Simulation summary

Q: What does rVV10 give for the V_Se× defect (site 3 of 4) in WTiMo₂Se₈ (Imm2) (supercell of 24 atoms)?
A: The D(E) averaged from about 0.4 eV below to about 0.4 eV above EF is 0.446 states/eV per atom.